According to HSE06 ΔSCF, an O atom (bonded to 2 Si at 1.64 to 1.65 Å with an angle of 141°; 2.0 Å from the defect's centre; at the Si/SiO2 interface at the channel's lower face) at a Si dangling bond (backed by two Si and one O) with added F (charge 0; 0.2 Å into the amorphous SiO2 from the Si/SiO2 interface at the channel's lower face) in a stack of La-doped HfO2/SiO2 bilayer on the Si(001) substrate (remark: atoms' shifts narrowly missed their lab check; one small model of the interface) has an O 1s BE shift vs. the same atom without the defect of 0.16 eV. According to HSE06 ΔSCF on r2SCAN geometries, an O atom (neighbours Ga at 1.80 Å (which has 4 O), Zn at 1.89 Å (4 O), Zn at 1.90 Å (4 O)) in amorphous Ga-Zn oxide (Ga:Zn = 1:5) (defect-free, quenched sample 3) (remark: not checked against measurements; a learned potential made the glass) has a ΔBE(O 1s) relative to the O mean in the defect-free film of -0.17 eV.